We ran r²SCAN molecular dynamics on the recoil ejection of HCl from the surface of α-quartz SiO2(0001) with 9.7 geminal silanols per nm², then modified (added HCl: 0.7 per nm²) (kick along the outward normal to the group HCl as a whole, which has no covalent bonds to the surface and whose Cl is outermost, 1.44 nm² cell at 0 K) (remark: not checked against measurements) and found that its estimated outward kinetic energy E$_k$ retained by HCl after ejection by a recoil of 0.4004 eV is 0.01 eV, its estimated outward kinetic energy E$_k$ retained by HCl after ejection by a recoil of 0.4283 eV is 0.03 eV, its estimated outward kinetic energy E$_k$ retained by HCl after ejection by a recoil of 0.6426 eV is 0.21 eV and its estimated outward kinetic energy E$_k$ retained by HCl after ejection by a recoil of 1.071 eV is 0.61 eV.